DFT results

| Formula | Case | Theory | Remark | Result |
|---|---|---|---|---|
| substrate-free HfO2 film with a thickness of 6 cation layers, cut parallel to the (100) plane of the polar Pca21 crystal | polar axis c, 1×2 cell, bare, doped with 2 Y for Hf and 1 O vacancy per 51 Å² cell, dopants in the middle layers | r2SCAN on r2SCAN+rVV10 geometries | not checked against measurements; the doped film is only metastable | E_sol (from bixbyite Y2O3, releasing m-HfO2) 0.744 eV per Y; magnitude of the change in the vacuum-level step ΔE_vac due to doping 0.43 eV |
| freestanding (101)-oriented tetragonal ZrO2 (P42/nmc) thin film with a thickness of 6 cation layers | indexed on a 3.6 × 3.6 × 5.2 Å cell, 1×2 cell, bare, doped with 2 Y for Zr and 1 O vacancy per 91 Å² cell, dopants in the middle layers | one-shot HSE06 on r2SCAN+rVV10 orbitals and geometries | not checked against measurements | E_sol (from bixbyite Y2O3, releasing m-ZrO2) -0.012 eV per Y |
| freestanding (101)-oriented tetragonal Hf0.5Zr0.5O2 (P42/nmc) thin film with a thickness of 6 cation layers | indexed on a 3.6 × 3.6 × 5.2 Å cell, Hf and Zr in alternate planes, bare, doped with 2 Y for Hf and 1 O vacancy per 45 Å² cell, dopants in the middle layers | PBEsol on r2SCAN+rVV10 geometries | not checked against measurements; the doped film is only metastable | E_sol (from bixbyite Y2O3, releasing m-HfO2) -0.216 eV per Y; magnitude of the change in the vacuum-level step ΔE_vac due to doping 0.43 eV |
| a free-standing (01-12) film of 8 cation layers cut from α (corundum, R-3c) Al2O3 | indexed on a 4.8 × 4.8 × 13.0 Å cell, 2×2 cell, bare, doped with 1 Y for Al per 97 Å² cell, dopants in the second cation layer | LDA on r2SCAN+rVV10 geometries | not checked against measurements | solution energy (taking up bixbyite Y2O3 and giving off corundum) 1.503 eV per Y; change in vacuum-level offset upon doping (face nearer the dopants minus far face) 0.07 eV |